SevenNet-l3i5 (machine-learned potential) gives YAuOSe (Cmme) a formation energy of -1.90 eV/atom.